DFT results

1. monoclinic K3Sr2IrO6 (C2/m): r²SCAN modulus of the Ir atomic spin moment with SO coupling 0.78 μ_B
2. Sr2ReO3N (Cmcm): r²SCAN modulus of the Re atomic spin moment with SO coupling 0.14 μ_B, total spin magnetic moment with spin-orbit coupling 0.35 μB per formula unit
3. orthorhombic VAuZn (Cmcm): r²SCAN modulus of the V atomic spin moment with SO coupling 1.76 μ_B
4. KNa2GdI6 (C2): r2SCAN+rVV10 modulus of the Gd atomic spin moment with SO coupling 6.98 μ_B, total spin magnetic moment with spin-orbit coupling 6.98 μB per formula unit
5. tetragonal NaPuMo2O8 (I-4): r²SCAN modulus of the Pu atomic spin moment with SO coupling 4.24 μ_B, total spin magnetic moment with spin-orbit coupling 4.87 μB per formula unit
6. USnN (P4/nmm): r²SCAN modulus of the U atomic spin moment with SO coupling 1.39 μ_B, total spin magnetic moment with spin-orbit coupling 1.72 μB per formula unit
7. monoclinic K2AgPuCl6 (P21/c): r2SCAN+U modulus of the Pu atomic spin moment with SO coupling 4.55 μ_B, total spin magnetic moment with spin-orbit coupling 4.85 μB per formula unit
8. triclinic CuFe2I6Br2 (P-1): r2SCAN+U+rVV10 modulus of the Cu atomic spin moment with SO coupling 0.23 μ_B, modulus of the Fe atomic spin moment with SO coupling 3.71 μ_B, modulus of the Br atomic spin moment with SO coupling 0.15 μ_B
9. orthorhombic Ti5VIr6 (Immm): r²SCAN modulus of the V atomic spin moment with SO coupling 1.49 μ_B
10. monoclinic Li4CuTeO6 (C2): r²SCAN modulus of the Cu atomic spin moment with SO coupling 0.67 μ_B
11. AmTl9Po6 (I4/m): r2SCAN+rVV10 modulus of the Am atomic spin moment with SO coupling 6.26 μ_B, total spin magnetic moment with spin-orbit coupling 6.25 μB per formula unit
12. Zn4Mn5Te3O18 (C2/c): r2SCAN+U modulus of the Mn atomic spin moment with SO coupling 4.10 μ_B